gas-phase reaction Hf(OMe)3(OtBu) → Hf(OH)(OMe)3 + Me2C=CH2 by ωB97M-V//PBE0-D3(BJ) (remark: not checked against measurements) → ΔG_rxn at 298 K and 1 bar 10 kJ mol⁻¹